Simulation summary

- WNbS2Se2 in P3m1, phosphorus replacing selenium (next to 3 Nb), 1 out of 8: DFT (r2SCAN) density of states within about 0.4 eV of the Fermi level 0.383 states/eV per atom
- TiPtSe3Te, two-dimensional (2D) nanosheet: DFT (LDA) (remark: doubtful) density of states within about 0.4 eV of the Fermi level 0.245 states/eV per atom
- VTaC2 in R-3m, neutral tantalum monovacancy, 28-atom supercell: DFT-PBE density of states within about 0.4 eV of the Fermi level 0.387 states/eV per atom
- GeSn7 in P-43m, neutral Sn vacancy (next to 1 Ge and 3 Sn), 32-atom cell: RPBE density of states within about 0.4 eV of the Fermi level 0.339 states/eV per atom